Calculated properties

| crystal | symmetry | system | functional | remark | result |
|---|---|---|---|---|---|
| C<sub>2</sub>H<sub>4</sub>(a) → CH<sub>2</sub>CH(a) + H(a) on the Pt(111) facet | - | - | rev-vdW-DF2 | this method missed its lab check | activation barrier from the adsorbed reactant 0.70 eV; energy of the transition state relative to the gas-phase reactant -0.79 eV |
| Ga DB (As_2O back-bonded) near Al<sub>2</sub>O<sub>3</sub>/GaAs(001) with Ga termination | - | 0.8 Å into the GaAs from interface 1, the upper cation-terminated (001) face of GaAs against Al2O3, total charge 0, reaction: Ga-H + H′2 → Ga-H′ + HH′ | RPBE | one path at one site in one model; a doubtful saddle; no saddle lies above both ends; not checked against measurements | reverse barrier 0.96 eV |
| OH-terminated amorphous SiO<sub>2</sub> (4.1 OH nm⁻²) | - | reaction O-H* + HfCp2Cl2 → O-Hf(C5H5)Cl2* + CpH (HfCp2Cl2 = dichlorobis(cyclopentadienyl)hafnium), 1.45 nm² surface unit cell, gas-phase pressure of 10 Pa | transition-state theory on ωB97M-V//r2SCAN+rVV10 | r2SCAN+rVV10 missed its lab check on sticking probabilities; a higher saddle may lie on the way; includes a surface proton's move; one patch of a glass that a learned potential made; the adsorbed and transition states count from slightly different forms of the surface; the slab has a lower form; with estimated vibrations | log10 of the net rate per site in s⁻¹, ignoring competing reactions (150 °C) -6.0; log10 of the net rate per site in s⁻¹, ignoring competing reactions (250 °C) -4.5; log10 of the net rate per site in s⁻¹, ignoring competing reactions (350 °C) -4.3; log10 of the net rate per site in s⁻¹, ignoring competing reactions (450 °C) -4.1 |
| a-InGaZnO (In:Ga:Zn = 1:3:6) | - | In atom (bonded to 5 O; 3.77 Å from the defect) at interstitial H (charge -1; as H on metal; nearest metals Zn at 1.7 Å, Zn at 1.7 Å, Ga at 2.6 Å, Zn at 2.7 Å and Ga at 3.0 Å) | r2SCAN meta-GGA | not checked against measurements; a learned potential made the glass; usually not the lowest form at this charge; without the cell's charged background, about 0.2 eV higher per unit of positive charge; with the core hole its sign may differ | initial-state In 1s binding-energy shift (relative to its element's mean in the defect-free film) 0.11 eV; initial-state In 1s binding-energy shift (relative to the same atom without the defect) 0.06 eV |
| asymmetric 53° grain boundary (12 -10 -2 3)/(-4 -6 10 13) in hcp Ru | - | - | RPBE | not checked against measurements | grain boundary energy 1.87 J/m² |
| Si0.5Ge0.5(100)-(2×1), with one Cl on each dimer atom | - | reaction SiHCl3 → SiHCl2* + Cl* (opening one of the surface's Si-Ge bonds), 1.22 nm² cell | HSE06-D3(BJ)//r2SCAN+rVV10 | r2SCAN+rVV10 missed its lab check on barriers; a lower path may exist; one random arrangement of the alloy | activation barrier (from the adsorbed state) 2.67 eV; transition-state energy (relative to the separated reactants) 2.31 eV |
| bare (100)-oriented TiN surface | - | ordered monolayer of the alkyne C6H10 (R-C≡CH → RCC* + ½ H2, R = butyl), coverage 3.74 molecules nm⁻², 1 per surface cell | optB88-vdW on rev-vdW-DF2 geometries | not checked against measurements | reaction energy per molecule (from the uncoated surface and the gas, negative if favourable) -0.90 eV |
| C dangling bond (backed by three Si, a C adatom on the hollow site) near the interface of SiO2 on the polar faces of 4H-SiC (model 3) | - | 0.4 Å into the a-SiO<sub>2</sub> from interface 1, (0001) Si face of 4H-SiC in contact with SiO<sub>2</sub> | r2SCAN meta-GGA | one site in one model; the same calculation in HSE06 missed its lab check | transition level above valence band of 4H-SiC (0/-1) 1.71 eV |
| the reaction CH3CH2CH2C* → CH3CH2CHC* + H* on Si-terminated CoSi2(111) | - | - | RPBE//rev-vdW-DF2 | not checked against measurements | reaction energy (each species adsorbed separately) -0.06 eV |
| β-Si<sub>3</sub>N<sub>4</sub>(0001) with surface densities of 6.0 nm⁻² for OH and 6.0 nm⁻² for NH | - | ordered monolayer of the silanetriol C2H8O3Si (O-H* + R-Si(OH)3 → O-Si(OH)2R* + H2O, R = ethyl), coverage 2 molecules nm⁻², 1 per surface cell | rev-vdW-DF2 | this kind of calculation missed its lab check; the silanes aren't cross-linked | monolayer thickness (from the uncoated surface's top atom to the molecules', not counting H) 2.7 Å |
| oxygen vacancy in low-density amorphous InGaZnO<sub>4</sub> (5.24 g/cm³) | - | structure 6, 168 atoms per cell | r2SCAN meta-GGA | a learned potential made the glass; not checked against measurements; corrected for the glass's own relaxation | long-range migration barrier from the deepest site (charge +2) 1.64 eV |
| diamond cubic Si | Fd-3m, No. 227 | Os<sub>i</sub> defect, charge -1, spin 1/2, about D2d symmetry, nucleus: Os with 10 Si at 2.46 to 2.71 Å, part of the defect and with the most spin | DD-PBE0 on HSE06 geometries | - | net spin on the atom (in its Voronoi cell) 0.367 electrons |